crystal; theory; remark; free energy of adsorption with harmonic vibrational contributions at 200 °C and 10 Pa [eV]; free energy of adsorption with harmonic vibrational contributions at 300 °C and 10 Pa [eV]; free energy of adsorption with harmonic vibrational contributions at 400 °C and 10 Pa [eV]
SiH3OC(CH3)(CHC(CH3)(O)) surface species on Mo(321); r²SCAN+rVV10//rev-vdW-DF2; "the same calculation in rev-vdW-DF2 missed its lab check on binding energies; a lower, chelated state may have been missed; some starts fell apart, so it may be short-lived"; -3.30; -2.97; -2.64